Y₂AuSi₃ [Fddd, #70] by r²SCAN -> incompressibility 109 GPa
SrEr₂O₄ [Pnma, #62] by r²SCAN -> V/N 14 Å^3/atom
ordered RbTe₀.₅S₀.₅ [Pnma, #62] by r²SCAN -> incompressibility 15 GPa
HgGa₄P₄Se [R3m, #160] by r2SCAN with the gap of HSE06, with independent particles -> maximum refractive index over all polarization directions at a wavelength of 1550 nm 3.14
AuBe5-type ZrNi₅ [F4̄3m, #216] by r2SCAN+DMFT at 600 K with a fixed double counting -> resistivity change with the assumed scattering rate scaled by 0.1 74 %
Ti2W2C3 [C2/m] by r²SCAN -> density 10.54 g/cm^3, energy relative to the most stable decomposition products 57 meV/atom, atomisation energy per atom 7.46 eV per atom, Fermi-level density of states 0.32 per eV per atom
RuSi₂ [Cmce, #64] by HSE06, on the structure from r2SCAN, of the electrons alone, at long wavelengths -> birefringence Δn calculated with HSE06 0.138, index of refraction calculated with HSE06 4.040
As₂S₂O₉ [P2₁/c, #14] by HSE06 -> theoretical bandgap energy 6.0 eV